α-quartz silica (P3221), defect pair of a C dopant on an O site and a N dopant on an O site (C_O–N_O), charge 0, C1 symmetry, local vibrational mode: the 2nd highest of 2, shared by the defect's C and N, in a phonon gap | PBEsol at r²SCAN's lattice (remark: its lab check passed, but had no case like this) | ν_harm 933 cm⁻¹
Si (silicon), substitutional N (N_Si), charge 0, C3v symmetry, local vibrational mode: the only one, 2-fold degenerate | PBEsol at r²SCAN's lattice | harmonic mode frequency ω (64-site supercell, Brillouin zone sampled at one point) 634 cm⁻¹
hydroxylated (-111) surface of monoclinic HfO2 with 2.3 terminal OH/nm² and 2.3 bridging OH/nm², band of the bend of OH bonded to Hf (one mode per cell) at the reacting site before the step O-H* + SiMe3Cl → O-SiMe3* + HCl, simulation cell of 1.3 nm² | r²SCAN+rVV10 (remark: such values missed their lab check in r2SCAN+rVV10) | ν̃_harm 689 cm⁻¹
chlorinated α-Al2O3(0001), with 5.1 terminal Cl and 5.1 bridging OH per nm², band of the bend of OH bonded to three Al (the higher in wavenumber of 2 such; 7 modes per cell), 1.4 nm² cell | rev-vdW-DF2 (remark: such values missed their lab check in r2SCAN+rVV10) | harmonic band position averaged over modes with intensities as weights 1063 cm⁻¹
β-Si3N4 (P63/m), C on Si's site next to P on Si's site, charge -1, C1 symmetry, local vibrational mode: the 2nd highest of 5, mainly a stretch of N-C, in a phonon gap | r2SCAN (remark: its lab check passed, but had no case like this) | ν_harm 832 cm⁻¹ | harmonic frequency with ¹³C substituted for ¹²C at the defect C atom 829 cm⁻¹ | harmonic LVM frequency for ¹⁵N instead of ¹⁴N at one nitrogen located 1.53 Å from the defect carbon 825 cm⁻¹